{"compound": "O2Pb", "space_group": "Pnma, no. 62", "system": "+1.5% isotropic strain within the (010) plane", "method": "GGA-PBEsol", "remark": "doubtful: the average over energy may be far from the value at the Fermi level itself, and can even change the other way", "N(E) within ~0.4 eV of EF [states/eV per atom]": 0.597}
{"compound": "Au3Ca2In2Pd", "space_group": "P3m1, no. 156", "system": "at 1 GPa", "method": "r²SCAN+SOC", "calculated band gap Eg [eV]": 0.00}